Computed values

- delafossite PtCoO2: DFT-PBEsol DOS near E_F (about ±0.2 eV) 0.166 states/eV per atom, average Fermi velocity 6.300 10⁵ m/s
- trigonal W2MoGeC4 [P3m1]: DFT-PBEsol atomic volume 12.4 Å³/atom
- monoclinic Ba2N2Cl [C2/c]: r2SCAN+D3(BJ)-ATM DOS near E_F (about ±0.4 eV) 0.395 states/eV per atom
- Sc2PdAu [Fm-3m]: DFT-PBEsol atomic volume 18.2 Å³/atom